We ran r2SCAN meta-GGA on the Ge-Ge + 2F complex at a regular bond near the nitrided GeO₂/Ge(001) interface (1.1 Å into the Ge from interface 2) (remark: one site in one model; includes a wider rearrangement of the stack; not checked against measurements) and found that its energy released on binding 2 free F atoms at constant charge +2 is 8.06 eV.
When near-interfacial V_O defect containing 2 added F atoms, a-HfO₂ on a-SiO₂ (2.7 Å into the amorphous HfO2 from interface 1) is calculated with HSE06 hybrid DFT (remark: one site in one model; includes a wider rearrangement of the stack; a lower structure may be missing; not checked against measurements), the energy released on binding 2 free F atoms at constant charge +2 is 5.78 eV, the energy released on binding 2 free F atoms, for E_F = E_VBM of amorphous HfO₂ is 5.78 eV and the E_b relative to 2 free F atoms (positive if bound), E_F at midgap of a-HfO₂ is 9.10 eV.
We ran r2SCAN+rVV10 on a near-interface S vacancy complexed with 2 F atoms at a-Al₂O₃/monolayer MoS₂ (1.5 Å into the monolayer MoS2 from interface 1) (remark: one site in one model; includes a wider rearrangement of the stack; an unsure charge correction; its depth differs with its charge; not checked against measurements) and found that its energy released on binding 2 free F atoms at constant charge -2 is 8.50 eV.
We ran HISS on an O vacancy with added 2 F near the interface of amorphous Al2O3 on SnO(001) (1.1 Å into the amorphous Al2O3 from interface 1) (remark: one site in one model; not checked against measurements) and found that its energy released on binding 2 free F atoms at constant charge 0 is 12.45 eV, its binding energy relative to 2 free F atoms (positive if bound), Fermi level at the VBM of SnO is 12.45 eV, its binding energy relative to 2 atomic F (positive if bound), Fermi level at the center of the SnO bandgap is 12.45 eV and its binding energy vs. 2 free F atoms (bound if > 0), Fermi energy at the conduction-band minimum of SnO is 12.45 eV.
We ran r2SCAN meta-GGA on an O vacancy with added 2 F near the interface of SiO2 on Si0.5Ge0.5(001) strained to Si (0.3 Å into the Si0.5Ge0.5 from interface 1) (remark: one site in one model; not checked against measurements) and found that its energy released on binding 2 free F atoms at constant charge 0 is 10.00 eV, its binding energy relative to 2 free F atoms (positive if bound), Fermi level at the VBM of Si₀.₅Ge₀.₅ is 10.00 eV, its binding energy relative to 2 atomic F (positive if bound), Fermi level at the center of the Si₀.₅Ge₀.₅ bandgap is 10.00 eV and its binding energy vs. 2 free F atoms (bound if > 0), Fermi energy at the conduction-band minimum of Si₀.₅Ge₀.₅ is 10.00 eV.
When near-interfacial V_O defect containing 2 added F atoms, a-HfO₂ on a-Al₂O₃ (0.1 Å into the amorphous Al2O3 from interface 1) is calculated with HISS (remark: one site in one model; a nearby site is lower; a lower state of another sort isn't counted; includes a wider rearrangement of the stack; its depth differs with its charge; not checked against measurements), the energy released on binding 2 free F atoms at constant charge +1 is 10.54 eV.
We ran r2SCAN meta-GGA on an O vacancy with added 2 F near the interface of orthorhombic Hf0.5Zr0.5O2(100) on amorphous SiO2 (5.7 Å into the amorphous SiO2 from interface 1) (remark: one site in one model; not checked against measurements) and found that its energy released on binding 2 free F atoms at constant charge 0 is 11.87 eV and its binding energy (positive if bound) relative to 2 free F atoms (Fermi level at the CBM of orthorhombic Hf0.5Zr0.5O2) is 11.87 eV.
When the arsenic vacancy with 2 added fluorine atoms near the interface of Al₂O₃ on Ga-terminated GaAs(001) (1.7 Å into the GaAs from interface 1, the upper cation-terminated (001) face of GaAs against Al2O3) is calculated with HSE06 hybrid DFT (remark: one site in one model; the defect moves or rebonds away from this site; includes a wider rearrangement of the stack; not checked against measurements), the energy released on binding 2 free F atoms at constant charge 0 is 9.56 eV.